DFT-HSE06 predicts that O-vacancy defect in an a-Ga-Zn-O film composition of Ga:Zn = 1:2 (atomic) (9 sites averaged, 1 Ga and 3 Zn around the O site) (remark: a learned potential made the glass; probably too shallow; leaves out levels buried in the valence band) has an occupied defect-state KS energy minus CBM energy, charge 0 of -1.70 eV. HSE06 on r2SCAN+rVV10 geometries gives the 8-formula-unit cell of brookite TiO2 with 1 Te substituted for Ti (P1 symmetry, relaxed to zero stress) (remark: not checked against measurements; the brookite cell's phonons weren't tested) a computed bandgap energy of 2.51 eV. PBE0-D3(BJ) on r2SCAN+rVV10 geometries predicts that non-crystalline Al2SiO5 (across 5 models of 112 atoms each) (remark: a learned potential made the glass) has a computed median HOMO–LUMO gap at the Γ point, tail states included of 6.47 eV. r2SCAN+rVV10 gives the reaction N-H* + RuO4 → N-RuO3(OH)* on (111) face of TiN with a complete NH adlayer in the bulk-continuation nitrogen sites (supercell area of 0.93 nm²) (remark: this method missed its lab check on barriers; a structure isn't fully relaxed) a transition-state energy referenced to the reactants at infinite separation of -2.11 eV. DFT-r2SCAN predicts that an In atom (bonded to 5 O; 3.42 Å from the defect) at interstitial H (charge -1; as H on metal; nearest metals Zn at 1.7 Å, In at 2.1 Å, Zn at 2.9 Å, Ga at 3.0 Å and In at 3.2 Å) in amorphous InGaZnO4 (a-InGaZnO4) (remark: not checked against measurements; a learned potential made the glass; usually not the lowest form at this charge; includes a lasting rearrangement of the glass; without the cell's charged background, about 0.2 eV higher per unit of positive charge; with the core hole its sign may differ) has an In 1s XPS binding energy shift (initial-state approximation) referenced to the mean of all In sites in the defect-free film of -0.18 eV and a change in the atom's initial-state In 1s binding energy on introducing the defect of -0.01 eV. RPBE//rev-vdW-DF2 gives the reaction CH2NH* → CHNH* + H* on Al/Sc-terminated Al3Sc(111) a reaction barrier measured from the adsorbed reactant of 0.72 eV and a transition-state energy relative to the gas-phase reactant of -0.59 eV. RPBE//r2SCAN+rVV10 gives the reaction H2O(g) → O(surface) + H2(g) on initially bare Ru(10-10), after adsorbing 4.4 O per nm² (0.92 nm² cell) (remark: r2SCAN+rVV10 missed its lab check; r2SCAN+rVV10's magnetism here may be an artefact) an avg. reaction energy, zero to current coverage of -0.06 eV. RPBE on rescaled r2SCAN geometries gives a free-standing wire, 1.07 nm across and running along [110], of RhSi (P2_13, cubic) (modeled as a periodic Rh23Si23 cell of 46 atoms) a Fermi-level DOS per atom of 0.386 states/(eV atom).